Simulation summary

Formula	Symmetry	Case	Method	Result
SnGe₂N₄	Imma	-	r2SCAN	longest N bond length in the first coordination shell 2.138 Å
Ga₂Al₃N₅	Imm2	-	r2SCAN	longest N bond length in the first coordination shell 1.962 Å
GaAl2B2N5	Imm2	at 2 GPa	r2SCAN	longest N bond length in the first coordination shell 1.921 Å; dilatation ΔV/V -0.768 %
tritantalum pentanitride (Ta₃N₅)	Cmcm	biaxially strained by +0.75% in the (010) plane	r2SCAN	longest N bond length in the first coordination shell 2.260 Å; out-of-plane strain ε⊥ for the (010) orientation -0.615 %
AlBN2	Cm	-0.75% biaxial strain in the (001) plane	r²SCAN+rVV10	longest N bond length in the first coordination shell 1.501 Å; out-of-plane strain ε⊥ for the (001) orientation 0.218 %
orthorhombic magnesium silicon nitride	Pna2₁	-	r2SCAN	longest N bond length in the first coordination shell 1.758 Å
ZnN₆	C2	+3% [100] uniaxial strain	r2SCAN	longest N bond length in the first coordination shell 1.222 Å; mean ε_trans -1.152 %
Ga₂NSb	Pmc2₁	under an applied pressure of 4 GPa	r2SCAN	longest N bond length in the first coordination shell 2.052 Å; dilatation ΔV/V -4.014 %